Simulation summary

## (110) C$_3$N$_2$Ti$_6$ surface (C2/m, no. 12), 8.7 Å slab
PBEsol results
calculated band gap: 0.00 eV

## (010) Ca$_2$RuSi$_2$ surface (C2/m, no. 12), 4.3 Å slab
HSE06 results
calculated band gap: 0.00 eV

## (110) F$_3$InTl surface (C2/m, no. 12), 12.5 Å slab
HSEsol results
calculated band gap: 3.39 eV

## B1 MgO
HSE06 results
calculated band gap: 6.59 eV
lab value: band gap = 7.77 eV